gaseous MgEt(OH), name: ethyl(hydroxo)magnesium by ωB97M-V without VV10//ωB97X-D3(BJ) -> dipole moment 0.11 D
chlorine-passivated silicon (001) 2×1 surface at −1.5% strain parallel to the surface, reaction SiCl2(g) + Cl* → SiCl3* (insertion in a surface bond) at a surface Si atom, lateral cell area of 2.29 nm² by RPBE//r2SCAN+rVV10 (remark: not checked against measurements) -> energy of adsorption before reaction, with negative values for bound states 0.16 eV, energy change on going from the separated reactants to the product -0.14 eV